First-principles data

## Ru2Pt (Immm), (001) surface, 4.1 Å film
GGA-PBE results
nearest-neighbor distance averaged over all atoms: 2.553 Å
height difference between the highest and lowest nuclei in the film: 2.499 Å
minimum nearest-neighbour distance: 2.499 Å

## SnSi<sub>3</sub>CGe<sub>3</sub> (010) (Cm, #8), 5.7 Å film
GGA-PBE results
nearest-neighbor distance averaged over all atoms: 2.213 Å
height difference between the highest and lowest nuclei in the film: 4.905 Å
minimum nearest-neighbour distance: 1.815 Å

## ordered Zr<sub>0.5</sub>Ti<sub>0.5</sub>N (110) (P4/mmm, #123), 4.4 Å film
GGA-PBEsol results
nearest-neighbor distance averaged over all atoms: 2.107 Å
height difference between the highest and lowest nuclei in the film: 2.244 Å
minimum nearest-neighbour distance: 2.054 Å

## PdSi (P213), (001) surface, 9.8 Å film
GGA-PBE results
nearest-neighbor distance averaged over all atoms: 2.496 Å
height difference between the highest and lowest nuclei in the film: 8.086 Å
minimum nearest-neighbour distance: 2.423 Å

## ordered W<sub>0.5</sub>Mo<sub>0.5</sub>O<sub>3</sub> (Pmn2<sub>1</sub>, #31), isolated sheet, 1 layer
r2SCAN+rVV10 results
nearest-neighbor distance averaged over all atoms: 1.776 Å
geometric thickness (center to center of the outermost atoms): 6.338 Å
cell parameter a: 3.703 Å
lattice constant b: 3.811 Å

## Sr2InSbN4 (C2/m), (100) surface, 5.8 Å film
GGA-PBE results
nearest-neighbor distance averaged over all atoms: 2.292 Å
height difference between the highest and lowest nuclei in the film: 5.070 Å
minimum nearest-neighbour distance: 2.151 Å

## CuSnO2 (P4mm), sheet, 2 layers
rev-vdW-DF2 results
nearest-neighbor distance averaged over all atoms: 2.020 Å
geometric thickness (center to center of the outermost atoms): 6.066 Å
mean interlayer spacing ⟨d⟩: 4.502 Å

## TiSi2-type TiGe<sub>2</sub> (001), 4.4 Å film
GGA-PBEsol results
nearest-neighbor distance averaged over all atoms: 2.574 Å
height difference between the highest and lowest nuclei in the film: 2.352 Å
minimum nearest-neighbour distance: 2.574 Å

## MnCoF4 (Cmmm), (100) surface, 10.1 Å film
GGA-PBEsol results
remark: not the ground state
nearest-neighbor distance averaged over all atoms: 2.013 Å
height difference between the highest and lowest nuclei in the film: 9.127 Å
minimum nearest-neighbour distance: 1.978 Å

## Ta<sub>3</sub>Ti (010) (Cmmm, #65), 9.3 Å film
GGA-PBE results
nearest-neighbor distance averaged over all atoms: 2.763 Å
height difference between the highest and lowest nuclei in the film: 6.817 Å
minimum nearest-neighbour distance: 2.757 Å

## TiNbRu<sub>2</sub> (110) (Fm-3m, #225), 6.6 Å film
r²SCAN results
nearest-neighbor distance averaged over all atoms: 2.634 Å
height difference between the highest and lowest nuclei in the film: 4.524 Å
minimum nearest-neighbour distance: 2.562 Å

## MgAg<sub>3</sub>, (100)-oriented slab, about 8 Å thick, with Zn for the outermost Mg
GGA-PBEsol results
nearest-neighbor distance averaged over all atoms: 2.774 Å
geometric thickness (center to center of the outermost atoms): 6.062 Å
first-neighbor distance from a substitutional site to the film's host atoms: 2.722 Å